First-principles data

CaSnTeO<sub>6</sub> (P312, trigonal) by DFT (r2SCAN) → mean electron mass 0.42 electron masses